Within r²SCAN, the (111) surface of diamond-cubic Ge (Fd-3m) (13.0 Å film, hydrogen-capped) (remark: doubtful: it includes the strain energy of another functional's geometry) is found to have a surface energy relative to the bulk and H2 molecules of 0.314 J/m².